Computed values

BEEF-vdW on rescaled rev-vdW-DF2 geometries predicts that atomic oxygen occupying a subsurface interstice of cobalt/silicon-terminated CoSi2(110) (the most weakly bound atom of an adsorbed layer of 4.9 O atoms/nm² (4 per cell), with the others left on the surface, most stable site up to 2.15 Å deep) (remark: the same calculation in rev-vdW-DF2 missed its lab check on pure metals; a whole plane shifted sideways, so it may depend on the slab's size) has an energy with respect to surface-adsorbed O of 2.28 eV.